Simulation summary

Task: estimate the DFT-PBEsol result for LuVIn [Fmm2, no. 42] (-1.5% biaxial strain parallel to (010)).
Answer: magnetic moment 0.0 μB/atom

Task: estimate the RPBE result for Mn3FeNi12 [P4/mmm, no. 123].
Answer: magnetic moment 1.2 μB/atom

Task: estimate the LDA (VWN) result for NiO (nickel oxide) [Fm-3m, no. 225] ((001) in-plane biaxial strain of +2.4%, no out-of-plane cell relaxation) (remark: not the ground state; doubtful).
Answer: magnetic moment 0.4 μB/atom

Q: What does DFT-PBEsol give for FeNi3B2 [Fmm2, no. 42] (-0.75% biaxial strain parallel to (100))?
A: The magnetic moment is 0.4 μB/atom.

Q: What does DFT-PBEsol give for MnFe4Co3 [Pm] (-1.5% uniaxial strain along [001])?
A: The magnetic moment is 2.1 μB/atom.

Task: estimate the DFT-HSE06 result for K2MgFeF6 [C2/m].
Answer: magnetic moment 0.4 μB/atom

Q: What does DFT-PBEsol give for Ba2RuSnO6 [P4/mmm]?
A: The magnetic moment is 0.1 μB/atom.

Q: What does DFT-PBEsol give for a two-dimensional (2D) nanosheet of Fe2AsI?
A: The magnetic moment is 1.2 μB/atom.